Calculated properties

HSE06 gives Al on Hf's site next to interstitial Cu in monoclinic HfO2 (P21/c) (charge +3, spin 1/2, about C1 symmetry, nucleus: Hf with 7 O at 2.01 to 2.31 Å, 2.14 Å from the atom with the most spin) (remark: the isotropic part lacks core polarization) a smallest-magnitude principal value of the ¹⁷⁷Hf hyperfine tensor of -18.9 MHz, a ¹⁷⁷Hf HFC principal value A_ii (second largest in magnitude) of -20.1 MHz and a ¹⁷⁷Hf A-tensor eigenvalue of largest magnitude of -21.8 MHz.